Formula; Space group; Case; Theory; Remark; Result
InPd2Ce; P63/mmc, No. 194; -; r²SCAN; -; net magnetic moment 0.23 μB/atom
AlZr2C; R-3m, No. 166; neutral Zr vacancy (V_Zr), supercell size: 28 atoms, reference: pure elements; PET-OMAD-S (machine-learned potential); -; formation energy 5.30 eV
K3NaAu2Bi2; Pm; In substituting for Au, 1 in 8; HSE; -; calculated gap between filled and empty levels 0.000 eV
Co5Fe; -; (010)-oriented slab, approx. thickness 10 Å, Ni instead of the outermost Co; HSE; -; calculated band gap 0.00 eV
Zn3PtCa(110) surface; Cmcm, No. 63; 10.3 Å thick; HSE; -; work function 3.95 eV
TiLu2MgO6(11-20) surface; R-3, No. 148; 8.1 Å thick; r²SCAN; -; ionization energy 6.36 eV
Al3B2P4As; Cm, No. 8; substitutional Si on the Al site (Si_Al) (next to 1 As and 3 P), substitution level 1/21; HSE; doubtful: the cell isn't fully relaxed; substitution energy 1.77 eV
Al2Co3Mo3(10-10) surface; R32, No. 155; 10.0 Å thick; HSE12s; -; density of states within about 0.2 eV of the Fermi level 0.497 states/eV per atom
SnAg4La; F-43m, No. 216; -; TPSS; -; formation energy -0.26 eV/atom
BiPbAsO5; P-1, No. 2; -; HSE; -; "density 7.047 g/cm³; mean distance to the nearest neighbour 1.873 Å; lattice constant a 6.132 Å; lattice constant b 7.176 Å; lattice constant c 7.154 Å; mean distance from As to its 4 nearest neighbours 1.688 Å"
Na3Fr2Br5; C2/m, No. 12; neutral O at an interstitial site (O_i), 30 atoms per supercell; r²SCAN; -; largest shift of a host atom 0.183 Å
B5P2AsBi2; P1; -; r²SCAN; -; bulk modulus 124 GPa